Relaxed structures from a DFT study of Ti substituting for Si at the coincidence interface of Si-terminated NiSi2(111) with O-terminated α-quartz SiO2(0001)

They can include metastable forms and reference structures, such as a clean host or a free molecule. Learned potentials proposed many of the starting structures, and made any amorphous part.

A slab (Ni37O48Si93Ti, net moment 1.5 μB), relaxed in r2SCAN with the first 33 atoms held:
179
Lattice="9.52 3.2978 0 -7.616 6.5957 0 0 0 39.83" pbc="T T F"
Si -4.753 6.442 14.971
Si -0.022 7.899 14.964
Si -1.244 3.285 15.147
Si 3.394 4.51 15.31
O 3.27 1.289 15.575
O 0.032 6.485 15.743
O -1.68 4.636 15.944
O 0.027 9.118 16.041
O -0.311 2.35 16.1
O 2.839 5.8 16.13
O -5.038 5.407 16.185
O 3.867 3.497 16.533
Si -0.934 5.776 16.896
Si 3.783 1.877 17.036
Si 0.15 2.378 17.685
Si 2.154 5.787 17.652
Si 0.15 8.963 17.681
Si -5.512 5.615 17.757
Si 5.957 5.669 17.897
Ni -1.815 7.686 18.267
Ni 2.075 1.288 18.502
Ni 4.016 4.518 18.508
Ni 0.282 4.607 18.478
Ni 7.779 4.514 18.612
Ni 2.062 7.893 18.561
Ni -3.65 4.499 18.675
Si 0.188 0.184 19.118
Si 5.871 3.309 19.104
Si 3.953 6.721 19.136
Si 2.116 3.443 19.202
Si -1.652 3.479 19.181
Si -3.659 6.703 19.183
Si 0.157 6.785 19.164
O 6.503 5.008 6.5
O -1.657 6.463 6.52
O 3 8.056 6.521
O 1.876 3.203 6.593
O 7.267 3.971 7.474
O 2.55 2.157 7.622
O 3.386 6.951 7.632
O -1.051 5.496 7.66
Si 6.28 5.103 8.098
Si -2.122 6.655 8.058
Si 2.555 8.283 8.06
Si 1.557 3.32 8.175
O -3.595 6.277 8.532
O 1.028 8.223 8.507
O 0.137 2.889 8.771
O 4.91 4.627 8.765
O -2.548 2.99 8.955
O -6.209 6.035 9.01
O -1.57 7.862 8.973
O 2.23 4.481 9.076
Si -0.124 8.193 9.629
Si -1.131 3.172 9.729
Si -4.751 6.304 9.652
Si 3.672 4.712 9.791
O -0.965 4.661 10.331
O 2.782 1.156 10.36
O 7.363 3.016 10.397
O 3.714 6.163 10.496
O -4.419 5.134 10.729
O 0.253 7.017 10.677
O -1.154 2.109 10.949
O 3.823 3.55 10.912
Si -0.329 5.698 11.4
Si 3.157 2.209 11.523
Si 4.388 7.214 11.523
Si 7.905 3.995 11.572
O 0.897 5.054 12.246
O 1.782 2.584 12.302
O 9.207 3.344 12.253
O -1.568 6.125 12.334
O 3.19 7.814 12.401
O 4.254 1.545 12.489
O 5.468 6.49 12.483
O 6.722 4.209 12.667
Si 1.13 3.762 13.207
Si 2.362 8.914 13.216
Si -2.459 7.066 13.275
Si 5.927 5.338 13.522
O -0.34 3.454 13.808
O 1.26 8.06 14.026
O -3.475 6.052 14.054
O -6.126 6.487 14.113
O -1.447 7.94 14.194
O 4.629 4.768 14.309
O 2.152 3.993 14.433
O -2.619 2.599 14.68
Si -1.746 7.787 20.62
Si 0.228 4.539 20.741
Si 4.001 4.476 20.738
Si 2.105 1.244 20.753
Si 7.816 4.532 20.819
Si 2.094 7.836 20.788
Si -3.569 4.548 20.857
Ni 5.905 3.387 21.525
Ni 4.012 6.692 21.528
Ni 0.203 0.144 21.59
Ni -1.665 3.429 21.602
Ni 2.107 3.432 21.614
Ni -3.619 6.735 21.599
Ni 0.174 6.744 21.561
Si 0.216 2.329 22.334
Si 4.004 2.321 22.304
Si -5.52 5.611 22.298
Si -1.699 5.638 22.313
Si 2.084 5.638 22.287
Si 5.925 5.609 22.278
Si 0.195 8.931 22.29
Si 5.893 3.424 23.845
Si 0.196 0.136 23.902
Si -1.684 3.434 23.899
Si 2.113 3.419 23.903
Si -3.608 6.699 23.89
Si 0.199 6.744 23.868
Si 4.001 6.712 23.857
Ni 4.013 2.292 24.634
Ni -5.517 5.59 24.647
Ni -1.682 5.628 24.646
Ni 2.092 5.639 24.632
Ni 5.908 5.632 24.611
Ni 0.179 8.951 24.623
Ni 0.211 2.334 24.676
Si 4.003 4.521 25.339
Si 2.103 1.183 25.416
Si -3.594 4.524 25.416
Si 7.792 4.557 25.42
Si -1.693 7.817 25.418
Si 2.078 7.827 25.407
Si 0.226 4.54 25.454
Si 3.997 2.226 26.957
Si 0.2 2.33 27
Si -1.633 5.637 26.979
Si 5.798 5.691 27.031
Si 0.16 8.975 26.959
Si -5.516 5.463 27.07
Si 2.2 5.682 27.05
Ni 4 4.363 27.574
Ni 2.076 1.154 27.703
Ni -3.472 4.59 27.698
Ni 7.785 4.586 27.709
Ni -1.675 7.812 27.73
Ni 1.964 7.881 27.676
Ni 0.245 4.534 27.767
Si 0.163 0.12 28.497
Si 2.12 3.375 28.47
Si 5.903 3.429 28.457
Si -3.6 6.732 28.496
Ni 3.999 6.692 28.509
Si -1.672 3.446 28.56
Si 0.206 6.717 28.585
Si 3.974 4.662 29.827
Si -3.759 4.459 30.01
Si 7.846 4.49 30.044
Si 2.218 7.748 30.001
Si 2.115 1.193 30.056
Si 0.196 4.54 30.146
Si -1.687 7.827 30.102
Ni 2.112 3.432 30.715
Ni 5.894 3.445 30.694
Ni 0.233 0.086 30.766
Ni -3.613 6.695 30.76
Ni -1.707 3.391 30.877
Ni 0.226 6.731 30.883
Ni 3.952 6.652 31.001
Si 3.938 2.196 31.617
Si 5.965 5.636 31.649
Si -1.705 5.673 31.585
Si 0.192 8.951 31.602
Si 0.323 2.234 31.68
Si -5.505 5.606 31.678
Si 2.006 5.557 31.901
Ni 4.12 4.364 32.144
Si 6.333 3.654 33.141
Si -1.526 2.239 33.17
Si 2.108 3.477 33.166
Si -2.661 4.24 33.179
Ti 4.323 6.832 33.308
